Simulation summary

HSE06 + Boltzmann transport with a constant mean free path predicts that Pd2Zn in Pnma (relaxed using the r2SCAN functional, b the shortest axis and c the longest) (remark: the same calculation in r2SCAN missed its lab check) has an apparent carrier density from the size of the mean Hall coefficient at 295 K of 2.17 ×10²² cm⁻³ and a Hall mobility at 295 K per nm of mean free path of 1.59 cm²/(V s). r2SCAN+SOC + Boltzmann transport with a constant mean free path predicts that Nb3Te4 in P63/m (cell and coordinates from the r²SCAN meta-GGA) (remark: the same calculation in r2SCAN missed its lab check; without dispersion, so weakly bound layers or chains may lie too far apart; so anisotropic that a polycrystal's value can lie far from the mean; numerically unsure, as it hardly conducts in one direction) has an apparent carrier density from the size of the mean Hall coefficient at 295 K of 0.133 ×10²² cm⁻³. r2SCAN + Boltzmann transport with a constant mean free path predicts that Na2CdSn in P63/mmc (cell and coordinates from the r²SCAN meta-GGA) (remark: this method missed its lab check; its Fermi surface is small, so slight doping could change this greatly; the bands' parts of the mean Hall coefficient nearly cancel, so unequal scattering could change even its sign; so anisotropic that a polycrystal's value can lie far from the mean) has an apparent carrier density from the size of the mean Hall coefficient at 295 K of 0.0724 ×10²² cm⁻³ and a Hall mobility at 295 K per nm of mean free path of 3.38 cm²/(V s). r2SCAN+SOC + Boltzmann transport with a constant mean free path gives BaCu2Sb2 in P4/nmm (cell and coordinates from the r²SCAN meta-GGA) (remark: the same calculation in r2SCAN missed its lab check; so anisotropic that a polycrystal's value can lie far from the mean) an apparent carrier density from the size of the mean Hall coefficient at 295 K of 1.08 ×10²² cm⁻³ and a Hall mobility at 295 K per nm of mean free path of 2.77 cm²/(V s). PBEsol + Boltzmann transport with a constant mean free path predicts that Ba5Al5Sn in P-6m2 (cell and coordinates from the r²SCAN meta-GGA) (remark: the same calculation in r2SCAN missed its lab check) has an apparent carrier density from the size of the mean Hall coefficient at 295 K of 0.584 ×10²² cm⁻³ and a Hall mobility at 295 K per nm of mean free path of 2.54 cm²/(V s). PBEsol + Boltzmann transport with a constant mean free path gives pyrite-type PdSb2 (cell and coordinates from the r²SCAN meta-GGA) (remark: the same calculation in r2SCAN missed its lab check) an apparent carrier density from the size of the mean Hall coefficient at 295 K of 1.21 ×10²² cm⁻³ and a Hall mobility at 295 K per nm of mean free path of 1.88 cm²/(V s). LAK + Boltzmann transport with a constant mean free path predicts that MgZn2-type ScOs2 (cell and coordinates from the r²SCAN meta-GGA) (remark: the same calculation in r2SCAN missed its lab check; so anisotropic that a polycrystal's value can lie far from the mean) has an apparent carrier density from the size of the mean Hall coefficient at 295 K of 3.76 ×10²² cm⁻³ and a Hall mobility at 295 K per nm of mean free path of 1.52 cm²/(V s). HSE06 + Boltzmann transport with a constant mean free path gives Ta3S2 in Aem2 (geometry optimized at the r²SCAN level, axis convention c < a < b) (remark: the same calculation in r2SCAN missed its lab check; its Fermi surface is small, so slight doping could change this greatly; it may really have a gap in this method; so anisotropic that a polycrystal's value can lie far from the mean) an apparent carrier density from the size of the mean Hall coefficient at 295 K of 0.0395 ×10²² cm⁻³ and a Hall mobility at 295 K per nm of mean free path of 2.73 cm²/(V s). PBEsol + Boltzmann transport with a constant mean free path predicts that Hf3Ge2 in P4/mbm (cell and coordinates from the r²SCAN meta-GGA) (remark: the same calculation in r2SCAN missed its lab check) has an apparent carrier density from the size of the mean Hall coefficient at 295 K of 3.01 ×10²² cm⁻³ and a Hall mobility at 295 K per nm of mean free path of 1.38 cm²/(V s). r2SCAN+SOC + Boltzmann transport with a constant mean free path gives LaRuSi3 in I4mm (cell and coordinates from the r²SCAN meta-GGA) (remark: the same calculation in r2SCAN missed its lab check) an apparent carrier density from the size of the mean Hall coefficient at 295 K of 4.60 ×10²² cm⁻³ and a Hall mobility at 295 K per nm of mean free path of 0.800 cm²/(V s). LAK + Boltzmann transport with a constant mean free path predicts that B2 YAu (cell and coordinates from the r²SCAN meta-GGA) (remark: the same calculation in r2SCAN missed its lab check) has an apparent carrier density from the size of the mean Hall coefficient at 295 K of 12.4 ×10²² cm⁻³ and a Hall mobility at 295 K per nm of mean free path of 0.420 cm²/(V s). PBEsol + Boltzmann transport with a constant mean free path gives AuCu3-type LuPd3 (cell and coordinates from the r²SCAN meta-GGA) (remark: the same calculation in r2SCAN missed its lab check) an apparent carrier density from the size of the mean Hall coefficient at 295 K of 2.11 ×10²² cm⁻³ and a Hall mobility at 295 K per nm of mean free path of 2.40 cm²/(V s). r2SCAN + Boltzmann transport with a constant mean free path gives CaRu2Ge2 in I4/mmm (r2SCAN structure) (remark: this method missed its lab check; so anisotropic that a polycrystal's value can lie far from the mean) an apparent carrier density from the size of the mean Hall coefficient at 295 K of 0.806 ×10²² cm⁻³ and a Hall mobility at 295 K per nm of mean free path of 3.27 cm²/(V s). LAK + Boltzmann transport with a constant mean free path predicts that Mg in I4/mmm (cell and coordinates from the r²SCAN meta-GGA) (remark: the same calculation in r2SCAN missed its lab check; in the main functional it relaxed into a higher symmetry; the lattice has imaginary phonons at 295 K in one or more functionals) has an apparent carrier density from the size of the mean Hall coefficient at 295 K of 23.2 ×10²² cm⁻³ and a Hall mobility at 295 K per nm of mean free path of 0.326 cm²/(V s). r2SCAN+SOC + Boltzmann transport with a constant mean free path predicts that Zr3O in R-3c (cell and coordinates from the r²SCAN meta-GGA) (remark: the same calculation in r2SCAN missed its lab check; so anisotropic that a polycrystal's value can lie far from the mean) has an apparent carrier density from the size of the mean Hall coefficient at 295 K of 1.23 ×10²² cm⁻³ and a Hall mobility at 295 K per nm of mean free path of 1.48 cm²/(V s). r2SCAN + Boltzmann transport with a constant mean free path gives Heusler Ru2NbAl (cell and coordinates from the r²SCAN meta-GGA) (remark: this method missed its lab check; its Fermi surface is small, so slight doping could change this greatly; it has a gap, or nearly one, in some functional, so may be no metal; the bands' parts of the mean Hall coefficient nearly cancel, so unequal scattering could change even its sign) an apparent carrier density from the size of the mean Hall coefficient at 295 K of 0.338 ×10²² cm⁻³ and a Hall mobility at 295 K per nm of mean free path of 0.828 cm²/(V s). PBEsol + Boltzmann transport with a constant mean free path predicts that ScAu4 in I4/m (cell and coordinates from the r²SCAN meta-GGA) (remark: the same calculation in r2SCAN missed its lab check) has an apparent carrier density from the size of the mean Hall coefficient at 295 K of 2.15 ×10²² cm⁻³ and a Hall mobility at 295 K per nm of mean free path of 1.72 cm²/(V s). r2SCAN + Boltzmann transport with a constant mean free path gives Ti3Rh5 in Pbam (geometry optimized at the r²SCAN level, axis convention c < a < b) (remark: this method missed its lab check) an apparent carrier density from the size of the mean Hall coefficient at 295 K of 1.76 ×10²² cm⁻³ and a Hall mobility at 295 K per nm of mean free path of 1.93 cm²/(V s). LAK + Boltzmann transport with a constant mean free path gives Ag3BO3 in R32 (cell and coordinates from the r²SCAN meta-GGA) (remark: the same calculation in r2SCAN missed its lab check; its Fermi surface is small, so slight doping could change this greatly; the lattice has imaginary phonons at 295 K in one or more functionals) an apparent carrier density from the size of the mean Hall coefficient at 295 K of 0.201 ×10²² cm⁻³ and a Hall mobility at 295 K per nm of mean free path of 1.85 cm²/(V s). PBEsol + Boltzmann transport with a constant mean free path predicts that MoPt in Pmma (relaxed using the r2SCAN functional, b the shortest axis and c the longest) (remark: the same calculation in r2SCAN missed its lab check; so anisotropic that a polycrystal's value can lie far from the mean) has an apparent carrier density from the size of the mean Hall coefficient at 295 K of 4.99 ×10²² cm⁻³ and a Hall mobility at 295 K per nm of mean free path of 1.34 cm²/(V s). r2SCAN + Boltzmann transport with a constant mean free path gives InTaSe2 in P-6m2 (cell and coordinates from the r²SCAN meta-GGA) (remark: this method missed its lab check; the lattice has imaginary phonons at 295 K in one or more functionals) an apparent carrier density from the size of the mean Hall coefficient at 295 K of 1.21 ×10²² cm⁻³ and a Hall mobility at 295 K per nm of mean free path of 2.27 cm²/(V s). r2SCAN + Boltzmann transport with a constant mean free path gives LaPd2Al3 in P6/mmm (cell and coordinates from the r²SCAN meta-GGA) (remark: this method missed its lab check; the bands' parts of the mean Hall coefficient nearly cancel, so unequal scattering could change even its sign) an apparent carrier density from the size of the mean Hall coefficient at 295 K of 9.63 ×10²² cm⁻³ and a Hall mobility at 295 K per nm of mean free path of 0.546 cm²/(V s). LAK + Boltzmann transport with a constant mean free path predicts that δ-Ni2Al3 in P-3m1 (r2SCAN structure) (remark: the same calculation in r2SCAN missed its lab check) has an apparent carrier density from the size of the mean Hall coefficient at 295 K of 1.86 ×10²² cm⁻³ and a Hall mobility at 295 K per nm of mean free path of 2.30 cm²/(V s). LAK + Boltzmann transport with a constant mean free path gives L21 MgNi2Sn (cell and coordinates from the r²SCAN meta-GGA) (remark: the same calculation in r2SCAN missed its lab check) an apparent carrier density from the size of the mean Hall coefficient at 295 K of 9.33 ×10²² cm⁻³ and a Hall mobility at 295 K per nm of mean free path of 0.811 cm²/(V s).